| Crystal | Space group | System | Theory | Remark | Result |
|---|---|---|---|---|---|
| GeSi$_5$C$_6$ | P3m1 | -4.5% biaxial strain in the (0001) plane, other dimensions held | DFT (PBE) | - | average nearest-neighbor distance 1.844 angstrom; shortest C nearest-neighbour distance 1.838 angstrom; maximum first-shell C–neighbour separation r$_{max}$ 1.968 angstrom |
| Ir$_5$Sn$_7$ | I4mm | - | RPBE | doubtful: it includes the strain energy of another functional's geometry | formation energy per atom -0.2 eV per atom |
| WCrP$_2$I$_2$ | P$\bar{6}$m2 | on the lattice of WMoP2I2 | DFT-LDA | doubtful | density of states within about 0.2 eV of the Fermi energy 0.705 states/eV per atom |
| perovskite KZnF3 | Pm-3m | - | DFT (PBEsol) | - | computed bandgap energy 3.6 eV |
| In$_2$AlAs$_3$ | P3m1 | -2.4% uniaxial strain along [11-20] | B3LYP | - | computed minimum vertical band gap 1.201 eV |
| ReSSe | - | ultrathin sheet | DFT (PBE) | - | density of states within about 0.2 eV of the Fermi energy 0.775 states/eV per atom; average two-dimensional elastic modulus E$_{2D}$ 79.13 N/m |
| Al$_2$NP | Pmc2$_1$ | - | PBE+D4 | - | compression modulus 127 GPa |
| HfSn$_2$S$_2$Se$_4$ | P3m1 | - | DFT-LDA | - | hole conductivity effective mass (directional harmonic mean) 0.268 m0 |
| Sr$_2$HfZrN$_4$ | C2/m | - | vdW-DF-C09 | - | V/N 14 Å3/atom |
| BaCaZr2O6 | Pmm2 | - | rSCAN | - | computed bandgap energy 3.8 eV |
| Hf3Zr2N5 | C2/m | - | DFT (PBEsol) | - | DOS at E$_F$ 0.312 states/eV per atom |
| VW2 | Fmmm | -1.6% biaxial strain in the (001) plane | LDA+SOC | - | density of states within about 0.2 eV of the Fermi energy 0.511 states/eV per atom; avg. Fermi velocity v$_F$ 6.613 10⁵ m/s |